{"formula": "hexagonal TiPdIn", "sg": "P-62m, No. 189", "case": "(10-10) face, 4.4 Å film", "xc": "DFT-PBEsol", "theoretical band gap [eV]": 0.00}
{"formula": "tetragonal UMn₄P₂", "sg": "P4₂/mnm, No. 136", "case": "(001) face, 7.1 Å film", "xc": "DFT-r2SCAN", "remark": "doubtful: it includes the strain energy of another functional's geometry", "surface energy [J/m²]": 1.47}
{"formula": "tetragonal HgPbTe₂", "sg": "P4/mmm, No. 123", "xc": "SCAN+rVV10", "volume [Å³ per atom]": 30.5}
{"formula": "LiTl4F5", "sg": "I4/m", "case": "Cl substituting for F (2-fold site), 1 in 15", "xc": "vdW-DF3-opt2", "substitution energy [eV]": 2.44}